DFT results

With HSE (33% exact exchange) defect energies in mass action, we obtain for ZnTe, doped with 10^20.7 cm⁻³ Ag, grown at 1000 °C with anion share 1 and 10^−1 bar of hydrogen, annealed at 500 °C a base-10 logarithm of the hole concentration per cm³ of 20.07 and a log10 of the compensating charge concentration in cm⁻³ of 19.3.

Calculations on tantalum-doped WS₂ containing 30 mol% MoS₂, with a dopant concentration of 10^20.7 cm⁻³, after growth in 10^−2 bar of hydrogen at 1100 °C and anion share 0.75 followed by annealing at 500 °C with VASP (PBEsol with hybrid band edges) (remark: hydrogen from H2 or its compound with the anion, whichever gives it the lower chemical potential) yield a base-10 logarithm of the hole concentration per cm³ of 20.70, an acceptor level measured from the valence-band edge of 0.199 eV and a dopant supersaturation of 0.0893 eV.

With VASP (PBEsol), we obtain for Ge, doped with 10^19.9 cm⁻³ Ga, grown at 850 °C a base-10 logarithm of the hole concentration per cm³ of 19.90 and an acceptor level measured from the valence-band edge of 0.00790 eV.

Calculations on SiGe grown at 475 °C with 40% Ge and Ga doping of 10^20 cm⁻³ with VASP (PBEsol with hybrid band edges) yield a base-10 logarithm of the hole concentration per cm³ of 20.00, a log10 of the compensating charge concentration in cm⁻³ of 15.53 and a dopant supersaturation of 0.321 eV.

Calculations on GaP, doped with 10^19.6 cm⁻³ Be, grown at 900 °C with anion share 0.5 with VASP (PBEsol) yield a base-10 logarithm of the hole concentration per cm³ of 19.60, an acceptor level measured from the valence-band edge of 0.0392 eV, a log10 of the compensating charge concentration in cm⁻³ of 14.62 and a dopant supersaturation of -0.345 eV.

With VASP (PBEsol with hybrid band edges), we obtain for BP (dopant: Be, doping density: 10^17.4/cm³, growth: 1100 °C at anion share 0.8) a base-10 logarithm of the hole concentration per cm³ of 17.28, an acceptor level measured from the valence-band edge of 0.0792 eV, a solid solubility as log10(atoms/cm³) of 18.54 and a dopant supersaturation of -0.501 eV.

Calculations on MoS₂ (dopant: Nb, doping density: 10^19.5/cm³, growth: 700 °C at anion share 0.7) with VASP (PBEsol) yield a base-10 logarithm of the hole concentration per cm³ of 19.04 and a dopant supersaturation of -0.584 eV.

With VASP (PBEsol), we obtain for GaP:Zn (24% GaAs, [Zn] = 10^19 cm⁻³, growth temperature 1000 °C, anion share 0.8) a base-10 logarithm of the hole concentration per cm³ of 19.00, a solid solubility as log10(atoms/cm³) of 20.43 and a dopant supersaturation of -0.705 eV.